DFT results

crystal & method & remark & adsorption energy from the free atom (negative if bound) [eV] \\
\hline
single Au atom adsorbed on Cu(111) at a biaxial strain of −3% & r2SCAN+rVV10 & this method missed its lab check on metal adatoms & -3.379 \\
a single Hf adatom on Al(111) & RPBE & the same calculation in r2SCAN+rVV10 missed its lab check on metal adatoms & -3.646 \\
single Ag atom adsorbed on Rh(111) at a biaxial strain of −3% & PBEsol & the same calculation in r2SCAN+rVV10 missed its lab check on metal adatoms & -2.725 \\
a single Co adatom on two layers of pseudomorphic Ir on Ru(0001) & RPBE & the same calculation in r2SCAN+rVV10 missed its lab check on metal adatoms; the added element's arrangement is assumed & -3.668 \\
single Pt adatom on Pt(111) at an I coverage of 0.25 ML & r2SCAN+rVV10 & this method missed its lab check on metal adatoms; the adatom is metastable, as it's lower once it enters or rearranges the surface; the slab's magnetism may be an artefact; the added element's arrangement is assumed & -5.554 \\
a single S adatom on bare AlN(10-10) & PBEsol & not checked against measurements & -3.871 \\